Calculated properties

CsReSe4 in I41/amd by DFT (PBE) -> lowest optical phonon at the zone centre (negative if imaginary) -25.26 cm⁻¹
Si<sub>2</sub>CGe in I-42d, under biaxial strain of -1% in the (001) plane by r2SCAN meta-GGA -> lowest optical phonon at the zone centre (negative if imaginary) 162.7 cm⁻¹
La3Co2 in R-3 by PET-OMat-S (machine-learned potential) -> lowest optical phonon at the zone centre (negative if imaginary) 33.18 cm⁻¹
Fe<sub>3</sub>Co<sub>4</sub>Pt in Cmmm by EAM (force field) (remark: doubtful: it relaxed to a cell whose proportions differ from the given one's by over 8%) -> lowest optical phonon at the zone centre (negative if imaginary) 78.57 cm⁻¹